{"compound": "elementary step SiHN(CH3)2* → N(CH3)2* + SiH* on Si-terminated IrSi(011) (b < a < c setting)", "method": "r2SCAN+rVV10//rev-vdW-DF2", "remark": "the same calculation in rev-vdW-DF2 missed its lab check", "E_TS − E_IS, with the adsorbed reactant as initial state [eV]": 0.78}
{"compound": "reaction MoO2(acac)2* → MoO(acac)2* + O* on Mo(321)", "system": "acac: acetylacetonate", "method": "RPBE//rev-vdW-DF2", "remark": "the barrier may be far too high, as the path may not begin at the reactant's lowest pose", "E_TS − E_IS, with the adsorbed reactant as initial state [eV]": 1.45, "transition-state energy relative to the gas-phase reactant [eV]": -1.83}
{"compound": "TiSi2(131) surface step CNH(ad) → CN(ad) + H(ad) (Strukturbericht C54, Si/Ti-terminated, cell edges a < b < c)", "method": "optB88-vdW//rev-vdW-DF2", "remark": "the same calculation in rev-vdW-DF2 missed its lab check", "E_TS − E_IS, with the adsorbed reactant as initial state [eV]": 1.11}
{"compound": "the reaction SiBrCl2* → SiCl2* + Br* on Si-terminated tetragonal MoSi2(112)", "method": "rev-vdW-DF2", "remark": "this method missed its lab check", "E_TS − E_IS, with the adsorbed reactant as initial state [eV]": 0.16}
{"compound": "Mo((CH3)3CNH)(NH3)* → Mo(NH3)* + (CH3)3CNH* on the Mo/N-terminated β-Mo2N(001) surface", "method": "r2SCAN+rVV10//rev-vdW-DF2", "remark": "the same calculation in rev-vdW-DF2 missed its lab check", "E_TS − E_IS, with the adsorbed reactant as initial state [eV]": 0.69}
{"compound": "H loss from cyclo[CCHCHCHCHCH]* to the surface, giving cyclo[CCCHCHCHCH]* + H*, on Ru(0001)", "method": "r2SCAN+rVV10//rev-vdW-DF2", "remark": "the same calculation in rev-vdW-DF2 missed its lab check", "E_TS − E_IS, with the adsorbed reactant as initial state [eV]": 1.18}
{"compound": "H2* dissociation to 2 H* on the Ir(111) surface covered with 1.2 EtCp per nm²", "system": "1.61 nm² cell", "method": "rev-vdW-DF2", "remark": "this method missed its lab check on clean surfaces' barriers; the saddle is mainly another motion than the bond's breaking", "E_TS − E_IS, with the adsorbed reactant as initial state [eV]": 0.14, "reverse barrier referenced to the products adsorbed separately [eV]": 0.74, "transition-state energy relative to the gas-phase reactant [eV]": 0.05}
{"compound": "breakup of surface-bound TiHNCl into surface-bound TiHCl and N fragments on (100)-oriented, N/Ti-terminated TiN", "method": "RPBE//rev-vdW-DF2", "E_TS − E_IS, with the adsorbed reactant as initial state [eV]": 3.09}